Calculated properties

| Formula | Symmetry | System | Theory | Remark | Result |
|---|---|---|---|---|---|
| InAl3AsSb3 (010) surface | Cm, monoclinic | film thickness 10.8 Å | r²SCAN+SOC | doubtful: it includes the strain energy of another functional's geometry | surface energy per unit area 0.56 J/m^2 |
| barium strontium zinc oxide (Ba2SrZn3O6) | C2, monoclinic | - | DFT-r2SCAN | - | CBM effective mass 0.38 m₀ |
| cesium dibromoiodate(I) | R-3m, rhombohedral | - | DFT-r2SCAN | doubtful | hole effective mass (harmonic mean over directions) 1.449 m₀ |
| intermetallic LuPb2 (100) surface | I4/mmm, tetragonal | film thickness 5.8 Å | r²SCAN+SOC | - | surface energy per unit area 0.71 J/m^2 |
| carborundum | - | P substituting for Si (P_Si) in a sheet, dopant: P, 6.25% | DFT-HSE06 | - | E_vac − E_CBM 2.45 eV |
| RbSnBi | Cmc21 | - | DFT-r2SCAN | - | volume per atom 41.2 Å3/atom |
| zirconium tin telluride (ZrSnTe4) | Cmc21, orthorhombic | - | GW (G0W0 from r²SCAN) | - | computed minimum vertical band gap 0.692 eV |
| manganese ruthenium cobalt silicide (MnRuCoSi) | F-43m, cubic | (110) face, film thickness 4.0 Å | DFT-PBEsol | - | average nearest-neighbor distance 2.395 Å; slab thickness between the outermost nuclei 2.252 Å; closest atom–atom distance 2.382 Å |
| silver telluride (Ag3Te) | Pm-3m, cubic | (311) face, film thickness 7.7 Å | MS-PBEl | - | ionization potential (IP) 5.09 eV |
| Mg5Au6Ga | C2/m | neutral Mg vacancy (next to 8 Au and 6 Mg), 24-atom cell, from the pure elements | DFT-HSE06 | doubtful: it includes the strain energy of another functional's geometry | formation enthalpy 1.56 eV |
| Ca2PtPd3Ga4 | C222 | Si substituting for Ga (site 2 of 3), 1 in 12 | DFT-HSE06 | - | substitution energy E_sub 0.20 eV |
| MnRu5Al4 | P4/mmm | (110) surface, 8.4 Å film | DFT-r2SCAN | - | mean density of states in a window of roughly ±0.2 eV centred on EF 0.704 states/eV per atom; DOS spin polarization near EF -2.45 %; largest local spin magnetic moment μ_spin 3.554 Bohr magnetons |
| Hf4InN3 | P63/mmc | C substituting for N (site 2 of 2), 1 in 18 | HSE12s | - | mean density of states in a window of roughly ±0.4 eV centred on EF 0.193 states/eV per atom |
| Ga3P2As | P3m1, trigonal | Ge substituting for Ga (Ge_Ga) (site 4 of 6), substitution level 1/18 | DFT-HSE06 | doubtful | total magnetization of the cell 1 Bohr magnetons |
| barium aluminum oxide (BaAl4O7) | Pmn21, orthorhombic | - | SevenNet-l3i5+D3(BJ) (machine-learned potential) | - | incompressibility 49 GPa |
| intermetallic W4Pt5Cu | P4/mmm, tetragonal | - | DFT-PBEsol | - | computed bandgap 0.00 eV |
| nickel(II) aluminate | I41/amd, tetragonal | P substituting for Al (P_Al), substitution level 1/8 | DFT-HSE06 | - | mean density of states in a window of roughly ±0.4 eV centred on EF 0.025 states/eV per atom; DOS spin polarization near EF -99.99 %; total magnetization of the cell 6 Bohr magnetons; largest local spin magnetic moment μ_spin 1.441 Bohr magnetons |
| hafnium chromium aluminum carbide (HfCrAlC) | P-6m2, hexagonal | Zn substituting for Al (Zn_Al) (next to 6 Al and 6 Cr), substitution level 1/8 | DFT-r2SCAN | - | mean density of states in a window of roughly ±0.4 eV centred on EF 0.385 states/eV per atom; DOS spin polarization near EF 11.48 %; total magnetization of the cell 14.89 Bohr magnetons; largest local spin magnetic moment μ_spin 2.009 Bohr magnetons |
| scandium ruthenium rhodium boride (ScRuRh2B) | P4/mmm, tetragonal | neutral H interstitial defect (H_i), supercell of 30 atoms | DFT-r2SCAN | - | max. displacement of host atoms 0.110 Å |
| USiSe | I4/mmm, tetragonal | - | DFT-HSE06 | - | net magnetization 0.68 μ_B/atom |
| calcium titanium oxide (Ca2Ti3O8) | C2/m, monoclinic | Sc substituting for Ca (Sc_Ca), substitution level 1/8 | DFT-r2SCAN | doubtful | total magnetization of the cell 0.401 Bohr magnetons; largest local spin magnetic moment μ_spin 0.027 Bohr magnetons |
| ZrAsS | C2/m, monoclinic | neutral N interstitial defect (N_i), supercell of 30 atoms | DFT (LDA) | - | mean density of states in a window of roughly ±0.4 eV centred on EF 0.148 states/eV per atom |
| intermetallic In5Al | Fmmm, orthorhombic | Ga substituting for Al (Ga_Al), substitution level 1/4 | DFT-HSE06 | - | substitution energy E_sub -0.20 eV |
| Ti3Sn | Pm-3m | Lu substituting for Sn, 1 in 8 | DFT-PBEsol | - | substitution energy E_sub 2.19 eV |
| HfTi3C2N2 | Pmmm, orthorhombic | neutral vacant Ti site (Va_Ti) (next to 2 C and 4 N), supercell of 32 atoms | DFT-r2SCAN | - | average nearest-neighbor outward relaxation at the defect site 0.120 Å; max. displacement of host atoms 0.150 Å |
| indium gallium sulfide (InGaS3) | Cmc21, orthorhombic | free-standing 2D crystal, 1 layer thick | r²SCAN+D3(BJ) | - | cleavage energy 0.28 J/m^2 |
| intermetallic Mg2Pd9Au | P4/mmm, tetragonal | neutral Mg on the Pd site (Mg_Pd) (site 1 of 4), 24 atoms per supercell, pure elements as reference | rev-vdW-DF2 | doubtful: it includes the strain energy of another functional's geometry | formation enthalpy -1.55 eV |
| YScSe2 | R3m | (11-20) surface, 9.6 Å film | BEEF-vdW | doubtful: it includes the strain energy of another functional's geometry | surface energy per unit area 0.94 J/m^2 |
| barium titanium nickel arsenide (BaTiNiAs2) | - | thin (100)-oriented layer, slab thickness of about 12 Å | DFT-PBEsol | - | largest local spin magnetic moment μ_spin 0.499 Bohr magnetons |
| magnesium cadmium oxide (MgCd4O5) | I4/m, tetragonal | (001) face, film thickness 6.9 Å | HSE12 | - | computed bandgap 2.02 eV |
| intermetallic Ta12IrRh3 | Fm-3, cubic | - | PET-OMat-S (machine-learned potential) | - | incompressibility 213 GPa |
| A15 V3Au | - | Mg substituting for Au (Mg_Au), substitution level 1/8 | DFT-PBEsol | - | mean density of states in a window of roughly ±0.4 eV centred on EF 1.337 states/eV per atom |